Calculated properties

r2SCAN meta-GGA run on GaNY3 in #221 finished: formation energy from the elements = -1.12 eV atom⁻¹
r2SCAN+rVV10 run on CuIn5Te8 in #111 finished: net magnetic moment μ = 0.00 Bohr magnetons per atom
RPBE run on In4LaPd in #63 finished: RPBE adsorption energy of CO = -0.68 eV, RPBE adsorption energy of COOH = -0.68 eV, DFT-RPBE adsorption energy of CO relative to that of COOH = 0.00 eV
r2SCAN meta-GGA run on Al4Os3Pt in #123, (110) surface plane finished: electron work function = 5.00 eV
r2SCAN meta-GGA run on Sc5Rh2Ga4 in Pbam, (111) surface finished: surface formation energy = 1.53 J m⁻²
r2SCAN+rVV10 run on double perovskite AlO6SbSr2, (110) surface plane finished: surface formation energy = 1.84 J m⁻²
r2SCAN meta-GGA run on Ge7N16SSc24 in #187, non-spin-polarized finished: formation energy from the elements = -1.73 eV atom⁻¹
r2SCAN meta-GGA run on MgZr2Cu in P4mm finished: shear elastic modulus = 43 GPa, tensile modulus = 109 GPa
r2SCAN meta-GGA run on PrAuPb in P63/mmc, (10-12) surface finished: surface formation energy = 0.64 J m⁻²
r2SCAN meta-GGA run on Hg-1201 in #123, (211) surface plane finished: surface formation energy = 0.74 J m⁻²
r2SCAN+rVV10 run on As7In24IrSe48 in #1 finished: bulk modulus = 27 GPa
r2SCAN meta-GGA run on BaBiCaGdO6 in #2 finished: shear elastic modulus = 55 GPa, tensile modulus = 145 GPa